DFT results

| Formula | Space group | Case | Method | Longitudinal sound velocity vl (polycrystalline) [km/s] | Shear sound speed (polycrystalline) [km/s] | Debye temperature ΘD from the average sound velocity [K] | experiment |
|---|---|---|---|---|---|---|---|
| cubic LiAg7 | No. 225 | in the unit cell of LiPt7 | GFN1-xTB (tight binding) | 5.393 | 2.285 | 307.6 | - |
| cubic Mg4TiSnO8 | No. 216 | - | rigid-ion Morse (force field) | 7.497 | 3.848 | 573.0 | - |
| zinc-blende ZnO | - | - | MACE-MPA-0 (machine-learned potential) | 5.827 | 2.759 | 399.1 | ZnO (P63mc): longitudinal speed of sound 6.4 km/s (300 K), transverse speed of sound 2945 m/s (single crystal, thickness shear mode); ZnO (zincite, P63mc): Debye temperature 410 K (from elastic constants) |
| cubic Bi2Pb2O7 | No. 227 | - | MACE-MPA-0 (machine-learned potential) | 4.299 | 2.284 | 299.6 | - |